According to DFT (r2SCAN), Sr$_2$PVO$_6$ [I4/mmm, #139] has a magnetic moment of 0.00 μB/atom.
At the DFT (r2SCAN) level, WHf$_3$O$_8$ [P-4m2, #115] shows a density of states N(E) averaged over approximately E$_F$ ± 0.4 eV of 0.307 states/eV per atom.
At the DFT-LDA level, Cd3Sn2CuO6 [P4mm] shows a density of states N(E) averaged over approximately E$_F$ ± 0.4 eV of 0.199 states/eV per atom.
At the PET-OMat-S (machine-learned potential) level, ordered W$_{0.5}$Mo$_{0.5}$O$_3$ [P4/mmm, #123] (pressure: 9 GPa) (remark: without LO-TO splitting) shows an ω$_{max}$(Γ) of 1036 cm-1.